r²SCAN run on rock-salt SrO (space group Fm3̄m), under biaxial strain of +1.6% in the (001) plane finished: calculated lowest direct bandgap = 3.872 eV; vs observed: unstrained SrO (NaCl type, Fm-3m): smallest direct gap = 5.79 eV (single crystal, 2 K, direct gap at X point)